First-principles data

1. Ga4Al3N7 in R3m: PET-OMat-S (machine-learned potential) formation energy -0.91 eV/atom
2. Al₂In₃P₅ in C2: r2SCAN formation energy -0.52 eV/atom
3. ZrSiO₄ in I4₁/amd: PBEsol formation energy -3.20 eV/atom; vs experiment: formation enthalpy -2023.8 kJ/mol, or -3.4959 eV/atom (zircon, 298 K)
4. Zn₈PdCa₃ in C2/m: r2SCAN formation energy -0.37 eV/atom
5. FeMnAs in F4̄3m: r2SCAN (remark: doubtful) formation energy -0.08 eV/atom
6. BeCd₄MgS₃Te₃ in Cm: rSCAN (remark: doubtful: it includes the strain energy of another functional's geometry) formation energy -0.77 eV/atom
7. AlV₂Ti₃ in Cmmm: r2SCAN formation energy -0.09 eV/atom
8. Ir2AuZn3 in P4/mmm: PET-MAD-S 1.6 (machine-learned potential) formation energy -0.24 eV/atom